Calculations on the reaction Al(HCOO)* + 2 F* → Al vacancy + AlF2(HCOO)(g) at a top Al atom (originally bonded to 2 O and 2 F) on F-covered amorphous Al$_{2}$O$_{3}$ (7.2 F atoms/nm²) (1.11 nm² slab cell) with ωB97M-V//r²SCAN+rVV10 (remark: not checked against measurements; one patch of a glass that a learned potential made; the surface is metastable, as it has a lower form) yield a ΔE$_{des}$ of the etch product of 3.11 eV. Calculations on the reaction Cu(NMe3)2* + 2 Cl* → Cu vacancy + CuCl2(NMe3)2(g) at a top Cu atom (originally bonded to 4 Cl) on CuCl2(001) (1.67 nm² cell) with r²SCAN+rVV10 (remark: not checked against measurements; a lower magnetic state may exist; a state may be metastable) yield a ΔE$_{des}$ of the etch product of 1.54 eV. With HSE06-D3(BJ)//r²SCAN+rVV10, we obtain for the reaction Mg(THF)2* + 2 Cl* → Mg vacancy + MgCl2(THF)2(g) at a top Mg atom (originally bonded to 5 Cl) on MgCl2(10-14) (1.56 nm² cell) (remark: not checked against measurements; a state may be metastable) a ΔE$_{des}$ of the etch product of 2.56 eV. Calculations on the reaction HfBr* + 3 F* → Hf vacancy + HfF3Br(g) at a top Hf atom (originally bonded to 5 F and 1 O) on F-covered amorphous HfO$_{2}$ (6.7 F atoms/nm²) (1.19 nm² slab cell) with HSE06-D3(BJ)//r²SCAN+rVV10 (remark: not checked against measurements; one patch of a glass that a learned potential made; the surface is metastable, as it has a lower form) yield a ΔE$_{des}$ of the etch product of 4.15 eV.